Computed values

Crystal; Symmetry; System; Theory; EA [eV]; observed
ZnO; P63mc; (21-30) surface, ending in ZnO (out of Zn3O3) over Zn2O2 (out of Zn3O3) and Zn2O2, from the bulk band edges; r2SCAN; 4.94; ZnO (wurtzite, P63mc): electron affinity = 4.35 eV
tetragonal ZrOS; P4/nmm; (100) face, ZrOS termination above ZrOS, from the bulk band edges; HSE06; 4.76; -
La₃BiO₇; Cmcm; (001) face, 2 O termination above LaBi, from the bulk band edges; HSE06; 3.79; -
C7H9Cl4Hg2NO; P-1; (010) surface, ending in H (out of CNH2) over H, C (out of 3 C), half a plane of C, H, H, CH, half a plane of C, 2 C (out of 3 C), H, CNH (out of CNH2) and O, from the bulk band edges; r²SCAN+rVV10; 2.04; -